Computed values

crystal; symmetry; experiment; functional; ΔHf [eV per atom]
AgPd(IO₃)₃; P1̄; -; DFT (r2SCAN); -0.34
ε-Cu₃Sn; Cmcm; Cu3Sn (phase not stated): formation enthalpy = -8 kcal/mol, or -0.087 eV/atom (298 K); r2SCAN+rVV10; 0.01
cesium palladium selenide Cs₂PdSe₈; I4₁/acd; -; BEEF-vdW; -0.52
monazite-type SrCrO₄; -; formation enthalpy = -1435 kJ/mol (monoclinic); r2SCAN+rVV10; -2.59